First-principles data

crystal, symmetry, case, functional, remark, result
Be2Sn2P3As, No. 5, (001) plane strained biaxially by -1.2%, PBEsol, -, computed min. direct gap 0.849 eV
LiHTe, No. 40, -, HSE06, -, computed band gap E_g 3.02 eV
CsKH2S2, No. 6, (100) plane strained biaxially by -2%, PET-OMat-S (machine-learned potential), -, average volume per atom 28.3 Å³/atom
AgAlSiSe4, I-4, -, PET-OMat-S (machine-learned potential), without LO-TO splitting, top zone-centre optical mode 396 cm^-1
YSeF, P4/nmm, -, PBEsol, -, lowest optical phonon frequency at Γ (imaginary shown as negative) -137.6 cm^-1
Mg3HgSe2Te2, No. 160, -, rSCAN, doubtful: it includes the strain energy of another functional's geometry, enthalpy of formation -1.01 eV/atom
La2ZnO4, No. 139, -, r2SCAN, -, calculated density 6.596 g/cm^3; average nearest-neighbor distance ⟨d_NN⟩ 2.237 Å; unit-cell edge length a 4.060 Å; c lattice constant 12.44 Å; mean distance d_avg of the 4 nearest atoms from the Zn site 2.030 Å
MgZn3Se2Te2, Amm2, -, r2SCAN, -, calculated density 4.941 g/cm^3; average nearest-neighbor distance ⟨d_NN⟩ 2.540 Å; unit-cell edge length a 4.210 Å; lattice parameter b 8.492 Å; c lattice constant 11.91 Å; mean distance d_avg of the 4 nearest atoms from the Mg site 2.650 Å
Sr2Mn2OTe2F2, No. 139, -, SevenNet-l3i5 (machine-learned potential), -, bulk elastic modulus 61 GPa
TaTiWMo, No. 99, -, LDA, -, enthalpy of formation -0.07 eV/atom
FeGa, P6/mmm, -, PBEsol, -, magnetic moment 0.85 μB/atom
LiScSTe, P3m1, on the lattice of LiLuSTe, LDA+SOC, -, lowest optical phonon frequency at Γ (imaginary shown as negative) 109.3 cm^-1
SrPb2Bi, No. 123, -, PET-MAD-S 1.6 (machine-learned potential), -, enthalpy of formation -0.50 eV/atom
Ga4AlP4As, No. 119, -, HSE06, -, lowest optical phonon frequency at Γ (imaginary shown as negative) 74.65 cm^-1
TlTaF6, No. 148, -, r2SCAN, doubtful, electron effective mass m* 3.62 m0
MgHg3S2Te2, No. 160, -, PET-OMAD-S (machine-learned potential), without LO-TO splitting, top zone-centre optical mode 273 cm^-1
K2BaSnI6, No. 146, +0.8% uniaxial deformation along [11-20], PBEsol, -, computed min. direct gap 2.880 eV
Ga4N3As, No. 156, -, GFN1-xTB (tight binding), -, average volume per atom 15.7 Å³/atom
Mo3S5Se, No. 156, -, RS-DDH, -, computed band gap E_g 1.02 eV
Pb7S5Se2, No. 160, -, r2SCAN, -, electron effective mass m* 0.65 m0
TiCrNiAl, F-43m, -, r2SCAN, -, enthalpy of formation -0.31 eV/atom
TiWAl, I4mm, -, vdW-DF2, -, enthalpy of formation -0.15 eV/atom
Ag2SbAlS4, No. 82, -, r2SCAN, -, average volume per atom 24.2 Å³/atom
MgCdZn4Se2Te4, No. 21, applied [100]–[010] shear of +1.2%, LDA, -, strain energy 0.388 meV/atom; shear stress 0.318 GPa
RbNa5H6, No. 189, -, LDA, -, electron effective mass m* 0.53 m0
YAsV2O8, No. 119, -, LDA, -, lowest optical phonon frequency at Γ (imaginary shown as negative) -176.5 cm^-1
Bi2AlO4F, No. 12, -, PBEsol, -, average volume per atom 14.5 Å³/atom
Mg3HgS2Se2, No. 25, -, HSE06, -, average volume per atom 25.2 Å³/atom
Mg3Zn4S5Se2, No. 160, -, MACE-MPA-0 (machine-learned potential), without LO-TO splitting, top zone-centre optical mode 358 cm^-1
Ga2Al4P3N3, No. 156, -, PBEsol, -, lowest optical phonon frequency at Γ (imaginary shown as negative) 52.66 cm^-1
Ta4CP2N, No. 164, -, PBEsol, -, bulk elastic modulus 249 GPa
YKSTe, No. 160, -, r2SCAN, -, enthalpy of formation -1.86 eV/atom